Formula	System	Method	Remark	Computed VBM–CBM gap (counting any defect levels) [eV]
ZrO₂:In (6.25 cat%) in the monoclinic P21/c phase with compensating V_O on 1.56% of sites	ε_xx = ε_yy = +2% referred to the polar phase's (111) plane, this phase's own lowest-energy orientation, one SQS realization, Zr₃₀In₂O₆₃	r2SCAN+rVV10	not checked against measurements	3.7